Relaxed structures from a DFT study of As on Ga's site in Ga2O3 (C2/m)

They can include metastable forms and reference structures, such as a clean host or a free molecule. Learned potentials proposed many of the starting structures, and made any amorphous part.

A periodic cell (AsGa67O102), relaxed in HSE06:
170
Lattice="-3.3507 -4.5598 -11.2842 -1.3888 -12.1593 5.641 -10.8679 6.0797 -5.6454" pbc="T T T"
Ga -13.511 1.515 -15.261
O -13.049 -4.562 -13.505
O -13.054 -1.521 -13.494
O -13.037 1.525 -13.49
Ga -10.173 -3.046 -12.95
Ga -10.177 -0.011 -12.952
O -9.182 -4.562 -12.654
O -9.188 -1.527 -12.655
Ga -13.403 -6.08 -12.353
Ga -13.398 -3.044 -12.343
Ga -13.39 0.001 -12.334
O -11.518 -6.082 -11.67
O -11.516 -3.043 -11.655
O -5.386 -4.562 -11.643
O -11.515 -0.007 -11.648
O -13.575 -7.609 -10.945
O -7.434 -6.082 -10.928
O -13.576 -4.557 -10.944
O -7.442 -3.053 -10.916
O -13.57 -1.521 -10.931
Ga -11.693 -10.658 -10.267
Ga -11.705 -7.603 -10.264
Ga -11.697 -4.547 -10.267
Ga -5.546 -6.083 -10.228
Ga -5.547 -3.046 -10.237
Ga -11.689 -1.518 -10.238
Ga -11.692 1.514 -10.23
O -9.794 -7.601 -9.946
O -3.636 -6.08 -9.909
O -9.785 -4.555 -9.921
O -9.778 -1.528 -9.908
O -9.799 1.498 -9.9
Ga -8.81 -9.123 -9.69
Ga -8.811 -6.078 -9.693
Ga -8.785 -3.043 -9.619
Ga -8.79 -0.008 -9.62
O -12.025 -12.166 -9.085
O -12.066 -9.143 -9.13
O -5.89 -7.596 -9.06
O -12.069 -6.062 -9.132
O -5.898 -4.565 -9.079
O -12.034 -3.039 -9.088
O -5.883 -1.532 -9.077
O -12.042 -0.005 -9.077
O -12.005 3.05 -9.082
O -8.384 -9.078 -7.882
O -8.386 -6.121 -7.885
O -8.345 -12.149 -7.834
O -8.344 -3.049 -7.841
O -8.324 0.002 -7.848
Ga -11.648 -9.161 -7.355
Ga -11.648 -6.039 -7.357
Ga -5.439 -13.679 -7.306
Ga -5.428 -10.645 -7.309
Ga -5.393 -7.597 -7.286
Ga -5.423 -4.553 -7.309
Ga -11.574 -3.029 -7.313
Ga -5.43 -1.52 -7.304
Ga -11.574 0.002 -7.306
Ga -11.565 3.038 -7.303
O -10.69 -7.599 -7.209
O -4.441 -12.165 -7.032
O -10.596 -10.634 -7.03
O -4.427 -9.134 -7.033
O -4.419 -6.063 -7.029
O -10.598 -4.564 -7.036
O -4.434 -3.035 -7.022
O -10.583 -1.515 -7.021
O -10.583 1.517 -7.012
O -10.582 4.558 -7.023
As -8.774 -7.599 -6.787
Ga -8.665 -13.689 -6.678
Ga -2.538 -3.038 -6.68
Ga -8.667 -1.508 -6.688
Ga -8.668 1.519 -6.683
Ga -8.689 -10.682 -6.62
Ga -8.69 -4.515 -6.628
O -6.773 -13.688 -6.003
O -6.767 -10.662 -6.024
O -12.912 -9.123 -6.003
O -12.914 -6.071 -6.006
O -6.767 -4.537 -6.031
O -6.771 -1.511 -6.011
O -6.77 1.521 -6.003
O -6.665 -7.598 -5.949
O -8.831 -12.216 -5.268
O -2.697 -4.556 -5.277
O -8.831 -2.981 -5.279
O -2.687 -1.516 -5.278
O -8.828 0.011 -5.285
O -8.828 3.036 -5.276
O -8.808 -9.385 -5.16
O -8.81 -5.811 -5.165
Ga -6.924 -12.17 -4.59
Ga -6.94 -9.128 -4.594
Ga -13.048 -7.598 -4.604
Ga -6.942 -6.073 -4.6
Ga -6.923 -3.029 -4.602
Ga -6.933 0.005 -4.602
Ga -6.94 3.036 -4.597
O -5.023 -15.208 -4.265
O -5.01 -12.174 -4.278
O -5.021 -9.13 -4.257
O -11.109 -7.6 -4.343
O -5.023 -6.073 -4.259
O -11.191 -4.535 -4.266
O -5.009 -3.024 -4.282
O -11.17 -1.508 -4.275
O -5.022 0.006 -4.264
O -11.16 1.523 -4.273
Ga -4.03 -13.691 -3.98
Ga -4.035 -10.648 -3.98
Ga -10.18 -9.149 -3.964
Ga -4.047 -7.601 -3.989
Ga -10.183 -6.048 -3.971
Ga -4.043 -4.554 -3.981
Ga -10.18 -3.029 -3.99
Ga -4.026 -1.509 -3.982
Ga -10.171 0.004 -3.99
Ga -10.167 3.039 -3.98
O -7.213 -10.67 -3.422
O -7.309 -7.599 -3.439
O -7.211 -4.528 -3.434
O -7.269 -1.511 -3.447
O -7.277 1.518 -3.439
O -3.564 -13.682 -2.205
O -3.578 -10.646 -2.202
O -9.733 -9.122 -2.192
O -3.585 -7.599 -2.21
O -9.734 -6.083 -2.2
O -3.577 -4.554 -2.208
O -9.711 -3.043 -2.221
O -3.568 -1.513 -2.208
O -3.578 1.522 -2.201
Ga -6.828 -7.596 -1.672
Ga -6.808 -4.549 -1.663
Ga -6.822 -1.519 -1.676
Ga -6.805 -10.643 -1.649
O -5.826 -12.168 -1.355
O -5.835 -9.112 -1.364
O -5.835 -6.079 -1.365
O -11.971 -4.559 -1.378
O -5.822 -3.027 -1.363
Ga -3.926 -9.116 -1.052
Ga -3.922 -6.082 -1.058
Ga -10.058 -4.56 -1.06
Ga -3.912 -3.035 -1.06
Ga -3.927 -12.164 -1.04
Ga -10.063 -7.602 -1.045
Ga -3.918 0.002 -1.048
O -2.045 -9.109 -0.366
O -8.168 -7.603 -0.369
O -2.045 -6.073 -0.361
O -8.165 -4.564 -0.383
O -2.036 -3.038 -0.355
O -10.227 -6.093 0.35
O -4.092 -10.634 0.366
O -4.094 -7.591 0.365
O -4.088 -4.551 0.354
Ga -2.212 -7.591 1.047
Ga -2.217 -10.626 1.053
Ga -2.203 -4.554 1.056
O -6.418 -9.115 1.379
O -6.432 -6.087 1.369
Ga -5.429 -10.632 1.666
Ga -5.429 -7.597 1.669
O -2.526 -12.164 2.201
O -2.567 -9.106 2.208
O -2.56 -6.07 2.206
Ga -2.087 -12.16 3.981

A periodic cell (AsGa67O102, charge +1, net moment 1 μB), relaxed in HSE06:
170
Lattice="-3.3507 -4.5598 -11.2842 -1.3888 -12.1593 5.641 -10.8679 6.0797 -5.6454" pbc="T T T"
Ga -13.514 1.529 -15.264
O -13.07 -4.554 -13.493
O -13.062 -1.51 -13.495
O -13.046 1.538 -13.49
Ga -10.16 -3.031 -12.973
Ga -10.174 0.014 -12.95
O -9.185 -4.557 -12.677
O -9.188 -1.507 -12.664
Ga -13.41 -6.076 -12.342
Ga -13.409 -3.029 -12.347
Ga -13.391 0.009 -12.337
O -11.506 -6.081 -11.693
O -11.507 -3.03 -11.677
O -5.392 -4.553 -11.626
O -11.512 0.006 -11.647
O -13.554 -7.59 -10.921
O -7.437 -6.078 -10.925
O -13.551 -4.568 -10.92
O -7.437 -3.03 -10.925
O -13.558 -1.524 -10.926
Ga -11.639 -7.65 -10.349
Ga -11.638 -4.512 -10.347
Ga -11.681 -10.656 -10.248
Ga -5.556 -6.073 -10.228
Ga -5.553 -3.035 -10.232
Ga -11.678 -1.507 -10.243
Ga -11.678 1.516 -10.234
O -9.754 -7.611 -9.947
O -3.641 -6.067 -9.905
O -9.754 -4.553 -9.947
O -9.77 -1.519 -9.92
O -9.77 1.521 -9.914
Ga -8.778 -9.129 -9.636
Ga -8.788 -6.082 -9.645
Ga -8.778 -3.036 -9.637
Ga -8.784 0 -9.626
O -11.86 -6.081 -9.187
O -12.026 -12.159 -9.083
O -12.009 -9.108 -9.111
O -5.899 -7.592 -9.071
O -5.901 -4.551 -9.069
O -12.009 -3.055 -9.108
O -5.912 -1.517 -9.08
O -12.021 -0.005 -9.077
O -12.027 3.024 -9.06
O -8.355 -6.083 -7.857
O -8.341 -12.142 -7.847
O -8.392 -9.086 -7.842
O -8.396 -3.079 -7.843
O -8.343 -0.021 -7.848
As -11.745 -6.084 -7.396
Ga -5.435 -13.67 -7.284
Ga -5.439 -10.631 -7.301
Ga -11.622 -9.111 -7.329
Ga -5.414 -7.59 -7.306
Ga -5.412 -4.553 -7.306
Ga -11.627 -3.054 -7.326
Ga -5.452 -1.522 -7.309
Ga -11.568 -0.019 -7.302
Ga -11.562 3.026 -7.285
O -10.697 -7.465 -7.074
O -10.7 -4.7 -7.073
O -4.452 -12.149 -7.003
O -10.6 -10.6 -7.02
O -4.447 -9.116 -7.007
O -4.431 -6.071 -7.011
O -4.439 -3.026 -7.017
O -10.605 -1.564 -7.017
O -10.58 1.501 -7.011
O -10.575 4.549 -7.01
Ga -8.667 -13.669 -6.692
Ga -8.683 -10.626 -6.689
Ga -8.625 -7.58 -6.679
Ga -8.628 -4.586 -6.682
Ga -2.535 -3.031 -6.676
Ga -8.69 -1.538 -6.693
Ga -8.672 1.508 -6.695
O -6.782 -13.666 -5.999
O -6.79 -10.618 -6.01
O -12.91 -9.105 -5.996
O -6.762 -7.59 -6.008
O -6.764 -4.57 -6.014
O -6.798 -1.546 -6.02
O -6.79 1.509 -6.014
O -12.924 -6.079 -5.865
O -8.836 -12.142 -5.287
O -8.849 -9.081 -5.3
O -8.839 -6.082 -5.302
O -2.694 -4.555 -5.277
O -8.856 -3.083 -5.302
O -2.712 -1.518 -5.264
O -8.842 -0.018 -5.288
O -8.832 3.039 -5.285
Ga -6.945 -12.156 -4.598
Ga -6.933 -9.122 -4.6
Ga -6.92 -6.087 -4.592
Ga -6.941 -3.049 -4.612
Ga -6.956 -0.006 -4.612
Ga -6.951 3.037 -4.602
Ga -13.089 -7.612 -4.528
O -5.025 -15.188 -4.257
O -5.028 -12.156 -4.259
O -5.02 -9.126 -4.261
O -11.163 -7.604 -4.284
O -5.016 -6.087 -4.266
O -11.165 -4.557 -4.281
O -5.033 -3.051 -4.273
O -11.164 -1.517 -4.268
O -5.046 -0.008 -4.277
O -11.161 1.528 -4.268
Ga -4.03 -13.673 -3.972
Ga -4.028 -10.642 -3.972
Ga -10.173 -9.119 -3.98
Ga -4.027 -7.607 -3.977
Ga -10.184 -6.08 -3.99
Ga -4.032 -4.563 -3.977
Ga -10.18 -3.038 -3.981
Ga -4.061 -1.525 -3.971
Ga -10.177 0.006 -3.983
Ga -10.171 3.049 -3.986
O -7.286 -4.569 -3.455
O -7.295 -1.533 -3.463
O -7.29 1.515 -3.453
O -7.298 -10.635 -3.448
O -7.281 -7.603 -3.445
O -3.553 -13.652 -2.19
O -3.556 -10.662 -2.188
O -9.714 -9.129 -2.209
O -3.567 -7.615 -2.201
O -9.723 -6.086 -2.218
O -3.578 -4.564 -2.202
O -9.724 -3.042 -2.209
O -3.586 -1.519 -2.203
O -3.593 1.526 -2.204
Ga -6.843 -10.636 -1.672
Ga -6.822 -7.605 -1.668
Ga -6.805 -4.568 -1.689
Ga -6.81 -1.521 -1.7
O -5.858 -12.158 -1.377
O -5.837 -9.129 -1.381
O -5.829 -6.088 -1.384
O -11.969 -4.555 -1.364
O -5.831 -3.043 -1.392
Ga -10.053 -7.607 -1.055
Ga -10.062 -4.567 -1.063
Ga -3.975 -12.158 -1.005
Ga -3.932 -9.125 -1.033
Ga -3.918 -6.086 -1.049
Ga -3.92 -3.041 -1.047
Ga -3.923 0.003 -1.046
O -8.167 -7.603 -0.372
O -2.037 -6.087 -0.356
O -8.159 -4.571 -0.398
O -2.038 -3.039 -0.352
O -2.047 -9.135 -0.348
O -4.105 -10.643 0.378
O -4.091 -7.606 0.365
O -10.215 -6.074 0.354
O -4.084 -4.565 0.361
Ga -2.225 -10.624 1.117
Ga -2.206 -7.588 1.053
Ga -2.202 -4.553 1.051
O -6.43 -9.12 1.366
O -6.42 -6.083 1.361
Ga -5.457 -10.644 1.669
Ga -5.437 -7.604 1.659
O -2.551 -9.1 2.227
O -2.553 -6.069 2.212
O -2.562 -12.159 2.257
Ga -2.081 -12.164 4.02

A periodic cell (AsGa67O102, charge +2), relaxed in HSE06:
170
Lattice="-3.3507 -4.5598 -11.2842 -1.3888 -12.1593 5.641 -10.8679 6.0797 -5.6454" pbc="T T T"
Ga -13.526 -1.515 -15.265
Ga -13.491 1.513 -15.26
O -13.079 -4.556 -13.481
O -13.071 -1.52 -13.487
O -13.043 1.513 -13.485
Ga -10.169 -3.039 -12.937
Ga -10.179 0.003 -12.944
O -9.187 -4.565 -12.614
O -9.188 -1.517 -12.603
Ga -13.449 -3.035 -12.352
Ga -13.426 -6.082 -12.341
Ga -13.419 0.003 -12.339
O -5.424 -4.516 -11.651
O -11.506 -6.034 -11.639
O -11.517 -3.04 -11.627
O -11.507 -0.046 -11.628
O -13.551 -7.571 -10.929
O -7.434 -6.057 -10.943
O -13.613 -4.548 -10.925
O -7.529 -3.038 -10.755
Ga -11.662 -7.585 -10.252
Ga -11.78 -4.544 -10.266
Ga -11.78 -1.532 -10.262
Ga -11.677 -10.628 -10.24
Ga -5.54 -6.079 -10.243
Ga -5.475 -3.041 -10.216
Ga -11.671 1.51 -10.243
O -9.744 -7.563 -9.926
O -3.639 -6.068 -9.911
O -9.662 -4.444 -9.861
O -9.664 -1.629 -9.855
O -9.751 1.491 -9.913
Ga -8.78 -9.109 -9.639
Ga -8.705 -6.101 -9.608
As -8.755 -3.036 -9.589
Ga -8.711 0.029 -9.596
O -12.017 -12.152 -9.075
O -12.006 -9.096 -9.09
O -5.922 -7.586 -9.088
O -11.954 -6.04 -9.095
O -5.888 -4.551 -9.087
O -11.983 -3.039 -9.085
O -5.892 -1.532 -9.081
O -11.956 -0.036 -9.09
O -12.005 3.024 -9.084
O -8.292 -3.036 -7.971
O -8.318 -12.127 -7.878
O -8.326 -9.106 -7.862
O -8.327 -6.063 -7.834
O -8.326 -0.003 -7.823
Ga -5.447 -13.686 -7.305
Ga -5.46 -10.642 -7.311
Ga -11.563 -9.113 -7.312
Ga -5.463 -7.594 -7.31
Ga -11.558 -6.07 -7.301
Ga -5.431 -4.558 -7.306
Ga -11.576 -3.035 -7.29
Ga -5.425 -1.52 -7.305
Ga -11.556 -0.001 -7.298
Ga -11.56 3.042 -7.306
O -4.471 -12.162 -7.014
O -10.579 -10.637 -7.017
O -4.48 -9.117 -7.024
O -10.575 -7.591 -7.02
O -4.459 -6.081 -7.02
O -10.553 -4.543 -7.043
O -4.436 -3.041 -7.022
O -10.551 -1.529 -7.041
O -10.573 1.52 -7.011
O -10.583 4.568 -7.005
Ga -8.661 -13.613 -6.759
Ga -8.671 -10.616 -6.706
Ga -8.672 -7.612 -6.687
Ga -2.52 -3.04 -6.694
Ga -8.667 1.551 -6.673
Ga -8.689 -4.618 -6.605
Ga -8.687 -1.448 -6.596
O -6.82 -13.725 -6.01
O -6.798 -10.653 -6.006
O -12.896 -9.134 -6.006
O -6.798 -7.592 -6.004
O -12.899 -6.07 -6.008
O -6.801 -4.536 -6.033
O -6.792 -1.532 -6.024
O -6.781 1.515 -5.991
O -8.83 -12.182 -5.293
O -8.842 -9.125 -5.284
O -2.744 -7.614 -5.282
O -8.842 -6.083 -5.265
O -2.688 -4.584 -5.28
O -8.842 -3.033 -5.338
O -2.688 -1.527 -5.29
O -8.835 0.013 -5.253
O -8.829 3.044 -5.272
Ga -6.943 -12.164 -4.597
Ga -6.97 -9.128 -4.588
Ga -13.07 -7.605 -4.594
Ga -6.95 -6.092 -4.581
Ga -6.925 -3.04 -4.607
Ga -6.932 0.017 -4.579
Ga -6.939 3.051 -4.589
O -4.988 -15.198 -4.267
O -5.042 -12.176 -4.274
O -5.068 -9.128 -4.272
O -11.163 -7.603 -4.271
O -5.048 -6.077 -4.284
O -11.155 -4.557 -4.286
O -5.024 -3.051 -4.292
O -11.158 -1.519 -4.289
O -5.024 -0.005 -4.251
O -11.171 1.531 -4.269
Ga -4.013 -13.67 -3.977
Ga -4.087 -10.642 -3.974
Ga -10.181 -9.12 -3.978
Ga -4.092 -7.608 -3.98
Ga -10.188 -6.083 -3.962
Ga -4.039 -4.571 -3.993
Ga -10.175 -3.037 -3.989
Ga -4.037 -1.535 -4.012
Ga -10.197 0.009 -3.967
O -7.295 -4.552 -3.456
O -7.311 -10.657 -3.433
O -7.3 -7.606 -3.434
O -7.279 -1.52 -3.449
O -7.271 1.528 -3.421
O -3.56 -13.673 -2.206
O -3.585 -10.641 -2.212
O -9.719 -9.113 -2.205
O -3.583 -7.613 -2.222
O -9.712 -6.073 -2.2
O -3.571 -4.581 -2.223
O -9.708 -3.029 -2.217
O -3.569 -1.559 -2.237
O -3.641 1.517 -2.161
Ga -6.833 -10.644 -1.658
Ga -6.833 -7.603 -1.66
Ga -6.826 -4.561 -1.679
Ga -6.826 -1.524 -1.671
O -5.836 -12.16 -1.367
O -5.845 -9.125 -1.372
O -5.838 -6.082 -1.392
O -11.963 -4.553 -1.367
O -5.833 -3.041 -1.39
Ga -3.935 -9.124 -1.051
Ga -3.924 -6.094 -1.063
Ga -10.045 -4.551 -1.05
Ga -3.92 -3.076 -1.067
Ga -3.916 -0.073 -1.118
Ga -3.92 -12.158 -1.048
Ga -10.054 -7.589 -1.042
O -2.042 -9.121 -0.362
O -8.166 -7.6 -0.356
O -2.035 -6.086 -0.371
O -8.159 -4.537 -0.372
O -2.041 -3.029 -0.367
O -4.091 -7.6 0.344
O -4.089 -4.557 0.346
O -4.092 -10.642 0.369
O -10.203 -6.07 0.361
Ga -2.206 -10.642 1.049
Ga -2.21 -7.6 1.046
Ga -2.21 -4.556 1.044
O -6.416 -9.117 1.395
O -6.419 -6.063 1.356
Ga -5.435 -7.584 1.628
Ga -5.43 -10.638 1.666
O -2.549 -12.16 2.211
O -2.558 -9.123 2.206
O -2.55 -6.079 2.195
Ga -2.084 -12.151 3.985

A periodic cell (AsGa67O102, charge +2), relaxed in HSE06:
170
Lattice="-3.3507 -4.5598 -11.2842 -1.3888 -12.1593 5.641 -10.8679 6.0797 -5.6454" pbc="T T T"
Ga -13.517 1.525 -15.276
O -13.055 -4.567 -13.477
O -13.05 -1.513 -13.5
O -13.039 1.538 -13.501
Ga -10.162 -3.036 -12.971
Ga -10.17 0.002 -12.956
O -9.187 -1.516 -12.663
O -9.196 -4.562 -12.648
Ga -13.401 -3.027 -12.352
Ga -13.425 -6.079 -12.326
Ga -13.38 0.009 -12.345
O -5.39 -4.556 -11.657
O -11.508 -3.036 -11.668
O -11.508 -6.086 -11.596
O -11.508 0.006 -11.649
O -13.558 -7.586 -10.909
O -7.44 -6.078 -10.926
O -13.549 -4.582 -10.901
O -7.452 -3.049 -10.925
O -13.552 -1.526 -10.929
Ga -11.683 -10.669 -10.26
Ga -11.663 -7.671 -10.337
Ga -11.662 -4.5 -10.329
Ga -5.548 -6.074 -10.237
Ga -5.563 -3.04 -10.241
Ga -11.679 -1.507 -10.247
Ga -11.679 1.497 -10.228
O -9.8 -7.59 -9.893
O -3.637 -6.073 -9.916
O -9.798 -4.576 -9.89
O -9.776 -1.528 -9.914
O -9.772 1.518 -9.916
Ga -8.795 -9.117 -9.635
Ga -8.775 -6.084 -9.644
Ga -8.792 -3.049 -9.633
Ga -8.787 -0.006 -9.622
O -12.02 -12.165 -9.088
O -12.025 -9.116 -9.111
O -5.899 -7.585 -9.066
O -5.898 -4.557 -9.076
O -12.024 -3.055 -9.099
O -5.922 -1.525 -9.082
O -12.025 -0.012 -9.072
O -12.033 3.008 -9.056
O -12.058 -6.083 -8.962
O -8.345 -12.142 -7.849
O -8.395 -9.083 -7.844
O -8.367 -6.08 -7.849
O -8.396 -3.078 -7.839
O -8.345 -0.023 -7.843
Ga -5.445 -13.664 -7.276
Ga -5.444 -10.627 -7.295
Ga -11.639 -9.148 -7.338
Ga -5.391 -7.59 -7.308
As -11.596 -6.082 -7.344
Ga -5.396 -4.556 -7.315
Ga -11.645 -3.018 -7.326
Ga -5.469 -1.528 -7.311
Ga -11.571 -0.009 -7.294
Ga -11.564 3.025 -7.277
O -10.687 -7.489 -7.078
O -10.688 -4.675 -7.072
O -4.458 -12.147 -6.996
O -10.599 -10.609 -7.021
O -4.435 -9.121 -7.005
O -4.414 -6.07 -7.016
O -4.44 -3.022 -7.014
O -10.606 -1.556 -7.007
O -10.581 1.504 -7.005
O -10.584 4.558 -7.044
Ga -8.669 -13.673 -6.699
Ga -8.68 -10.628 -6.691
Ga -8.57 -7.587 -6.672
Ga -8.571 -4.575 -6.667
Ga -2.539 -3.035 -6.691
Ga -8.689 -1.534 -6.682
Ga -8.673 1.51 -6.693
O -12.821 -6.08 -6.178
O -6.795 -13.672 -5.998
O -6.794 -10.615 -6.009
O -12.909 -9.096 -5.999
O -6.738 -7.584 -6.007
O -6.738 -4.57 -6.008
O -6.799 -1.548 -6.004
O -6.796 1.512 -6.01
O -8.843 -12.144 -5.287
O -8.844 -9.073 -5.305
O -8.833 -6.079 -5.307
O -2.685 -4.545 -5.282
O -8.844 -3.085 -5.294
O -2.662 -1.474 -5.279
O -8.841 -0.022 -5.278
O -8.834 3.041 -5.293
Ga -6.962 -12.159 -4.594
Ga -6.931 -9.122 -4.594
Ga -6.902 -6.083 -4.581
Ga -6.925 -3.036 -4.592
Ga -6.954 -0.008 -4.599
Ga -6.946 3.031 -4.607
Ga -13.079 -7.665 -4.534
O -5.035 -15.198 -4.28
O -5.046 -12.157 -4.266
O -5.023 -9.117 -4.268
O -11.163 -7.602 -4.331
O -5.002 -6.082 -4.264
O -11.164 -4.554 -4.319
O -5.012 -3.036 -4.274
O -11.167 -1.518 -4.259
O -5.036 -0.006 -4.282
O -11.162 1.523 -4.257
Ga -4.058 -13.678 -3.983
Ga -4.051 -10.641 -3.982
Ga -10.172 -9.122 -3.989
Ga -4.02 -7.605 -3.978
Ga -10.182 -6.08 -3.996
Ga -4.022 -4.557 -3.977
Ga -10.173 -3.035 -3.978
Ga -4.036 -1.512 -3.984
Ga -10.174 0.002 -3.97
Ga -10.167 3.044 -3.989
O -7.271 -4.563 -3.452
O -7.307 -10.632 -3.449
O -7.279 -7.598 -3.447
O -7.292 -1.53 -3.432
O -7.288 1.514 -3.45
O -3.59 -13.667 -2.207
O -3.594 -10.647 -2.201
O -9.722 -9.126 -2.218
O -3.56 -7.612 -2.2
O -9.728 -6.087 -2.229
O -3.581 -4.56 -2.199
O -9.721 -3.039 -2.2
O -3.574 -1.516 -2.21
O -3.583 1.521 -2.215
Ga -6.859 -10.632 -1.674
Ga -6.824 -7.604 -1.669
Ga -6.803 -4.568 -1.683
Ga -6.825 -1.522 -1.661
O -5.883 -12.159 -1.381
O -5.844 -9.13 -1.377
O -5.829 -6.089 -1.381
O -11.976 -4.554 -1.398
O -5.842 -3.04 -1.36
Ga -4.008 -12.158 -1.072
Ga -10.06 -7.61 -1.06
Ga -10.068 -4.576 -1.071
Ga -3.925 0.003 -1.053
Ga -3.942 -9.119 -1.045
Ga -3.921 -6.082 -1.047
Ga -3.921 -3.039 -1.05
O -8.171 -7.603 -0.377
O -8.164 -4.572 -0.396
O -2.049 -9.141 -0.345
O -2.043 -6.082 -0.35
O -2.041 -3.039 -0.348
O -10.218 -6.073 0.342
O -4.058 -10.683 0.363
O -4.091 -7.61 0.363
O -4.096 -4.553 0.367
Ga -2.216 -10.565 1.114
Ga -2.212 -7.563 1.064
Ga -2.208 -4.544 1.059
O -6.416 -9.127 1.355
O -6.427 -6.078 1.362
Ga -5.437 -10.647 1.652
Ga -5.439 -7.6 1.657
O -2.491 -12.156 2.157
O -2.562 -9.08 2.233
O -2.561 -6.058 2.219
Ga -2.091 -12.16 3.971

A periodic cell (AsGa67O102), relaxed in HSE06:
170
Lattice="-3.3507 -4.5598 -11.2842 -1.3888 -12.1593 5.641 -10.8679 6.0797 -5.6454" pbc="T T T"
Ga -13.51 1.53 -15.253
O -13.083 -4.545 -13.502
O -13.072 -1.51 -13.494
O -13.057 1.532 -13.481
Ga -10.155 -3.026 -12.98
Ga -10.179 0.023 -12.947
O -9.179 -4.553 -12.697
O -9.19 -1.499 -12.664
Ga -13.4 -6.075 -12.352
Ga -13.415 -3.03 -12.345
Ga -13.401 0.008 -12.33
O -11.503 -6.078 -11.762
O -11.506 -3.023 -11.689
O -5.397 -4.553 -11.588
O -11.516 0.002 -11.648
O -13.538 -7.58 -10.917
O -7.435 -6.081 -10.928
O -13.542 -4.566 -10.921
O -7.423 -3.013 -10.925
O -13.563 -1.527 -10.924
Ga -11.606 -7.648 -10.375
Ga -11.605 -4.506 -10.376
Ga -11.682 -10.647 -10.235
Ga -5.565 -6.073 -10.216
Ga -5.549 -3.032 -10.216
Ga -11.678 -1.505 -10.238
Ga -11.679 1.533 -10.246
O -9.709 -7.636 -9.996
O -9.708 -4.527 -9.997
O -3.644 -6.064 -9.896
O -9.765 -1.51 -9.924
O -9.771 1.525 -9.916
Ga -8.799 -6.082 -9.652
Ga -8.755 -9.144 -9.634
Ga -8.759 -3.017 -9.635
Ga -8.782 0.01 -9.63
O -11.677 -6.077 -9.293
O -12.041 -12.151 -9.078
O -11.996 -9.097 -9.113
O -5.894 -7.602 -9.076
O -5.908 -4.551 -9.059
O -11.993 -3.059 -9.115
O -5.895 -1.508 -9.074
O -12.016 0.003 -9.083
O -12.024 3.03 -9.056
O -8.324 -6.086 -7.878
O -8.356 -3.062 -7.851
O -8.339 -0.014 -7.855
O -8.335 -12.146 -7.848
O -8.347 -9.108 -7.848
As -11.751 -6.087 -7.499
Ga -5.426 -13.671 -7.283
Ga -5.439 -10.636 -7.308
Ga -11.606 -9.086 -7.32
Ga -5.432 -7.595 -7.305
Ga -5.431 -4.558 -7.296
Ga -11.608 -3.079 -7.322
Ga -5.429 -1.516 -7.301
Ga -11.56 -0.025 -7.31
Ga -11.558 3.025 -7.285
O -10.62 -7.49 -7.118
O -10.628 -4.681 -7.118
O -4.446 -12.148 -7.006
O -10.595 -10.598 -7.027
O -4.454 -9.116 -7.009
O -4.446 -6.078 -7.007
O -4.449 -3.04 -7.016
O -10.595 -1.567 -7.03
O -10.575 1.499 -7.015
O -10.563 4.539 -6.974
Ga -8.664 -13.667 -6.685
Ga -8.68 -10.629 -6.689
Ga -8.656 -7.584 -6.703
Ga -8.662 -4.589 -6.709
Ga -2.54 -3.029 -6.661
Ga -8.684 -1.537 -6.703
Ga -8.667 1.512 -6.702
O -6.773 -13.663 -5.997
O -6.783 -10.626 -6.009
O -12.912 -9.121 -6.002
O -6.778 -7.597 -6.01
O -6.787 -4.575 -6.015
O -6.794 -1.537 -6.028
O -6.784 1.512 -6.02
O -13.097 -6.079 -5.673
O -8.83 -12.142 -5.286
O -8.85 -9.095 -5.298
O -8.848 -6.088 -5.305
O -2.703 -4.573 -5.271
O -8.863 -3.076 -5.309
O -8.843 -0.012 -5.298
O -8.83 3.038 -5.283
O -2.773 -1.593 -5.245
Ga -6.93 -12.155 -4.599
Ga -6.94 -9.124 -4.602
Ga -6.946 -6.091 -4.603
Ga -6.965 -3.059 -4.625
Ga -6.96 -0.004 -4.626
Ga -6.962 3.044 -4.599
Ga -13.14 -7.563 -4.483
O -5.014 -12.157 -4.264
O -5.022 -9.13 -4.267
O -11.184 -7.601 -4.27
O -5.034 -6.091 -4.268
O -11.186 -4.562 -4.273
O -5.067 -3.07 -4.264
O -11.16 -1.517 -4.277
O -5.062 -0.009 -4.265
O -11.157 1.53 -4.277
O -5.02 -15.186 -4.25
Ga -4.016 -13.673 -3.965
Ga -4.019 -10.64 -3.967
Ga -10.185 -9.108 -3.986
Ga -4.038 -7.607 -3.977
Ga -10.2 -6.081 -4.003
Ga -4.046 -4.57 -3.98
Ga -10.194 -3.05 -3.993
Ga -4.098 -1.541 -3.962
Ga -10.177 0.005 -3.992
Ga -10.173 3.052 -3.985
O -7.31 -4.576 -3.458
O -7.304 -1.532 -3.485
O -7.297 1.517 -3.456
O -7.283 -10.64 -3.443
O -7.289 -7.606 -3.447
O -3.565 -13.66 -2.181
O -3.565 -10.656 -2.184
O -9.715 -9.126 -2.214
O -3.578 -7.612 -2.204
O -9.732 -6.085 -2.222
O -3.581 -4.566 -2.208
O -9.736 -3.046 -2.22
O -3.607 -1.525 -2.198
O -3.611 1.532 -2.195
Ga -6.819 -10.641 -1.666
Ga -6.828 -7.601 -1.671
Ga -6.804 -4.567 -1.701
Ga -6.797 -1.519 -1.733
O -5.831 -12.158 -1.359
O -5.842 -9.117 -1.383
O -5.831 -6.086 -1.387
O -5.827 -3.045 -1.415
O -11.957 -4.547 -1.328
Ga -10.046 -7.603 -1.058
Ga -3.915 -6.088 -1.052
Ga -10.054 -4.564 -1.065
Ga -3.924 -12.158 -0.968
Ga -3.931 -9.128 -1.022
Ga -3.92 -3.044 -1.044
Ga -3.919 0.002 -1.045
O -2.045 -9.12 -0.357
O -8.171 -7.596 -0.371
O -2.028 -6.088 -0.366
O -8.156 -4.573 -0.408
O -2.035 -3.04 -0.355
O -4.165 -10.568 0.395
O -4.092 -7.593 0.366
O -10.212 -6.069 0.362
O -4.07 -4.576 0.351
Ga -2.199 -7.609 1.036
Ga -2.195 -4.562 1.041
Ga -2.274 -10.675 1.161
O -6.456 -9.106 1.382
O -6.418 -6.087 1.361
Ga -5.487 -10.636 1.681
Ga -5.435 -7.607 1.659
O -2.544 -9.108 2.231
O -2.539 -6.08 2.201
O -2.631 -12.159 2.39
Ga -2.062 -12.165 4.095
